## Dy2Pd2Cd (space group P4/mbm)
DFT-PBEsol results
density of states within about 0.2 eV of the Fermi level: 3.109 states/eV per atom
spin polarisation near the Fermi level: -83.78 %
largest spin moment on one atom: 4.616 μB